| crystal | symmetry | method | 3d orbital population per Zn atom (occupied states) | occupied Zn 3d band center relative to the Fermi level [eV] | 4s orbital population per Ga atom (occupied states) | occupied Ga 4s band center relative to the Fermi level [eV] | 4p orbital population per Ga atom (occupied states) | occupied Ga 4p band center relative to the Fermi level [eV] |
|---|---|---|---|---|---|---|---|---|
| Sr6ZnGa | I4/mmm | DFT (r2SCAN) | 10 | -7.26 | 1.7 | -5.64 | 3.5 | -0.99 |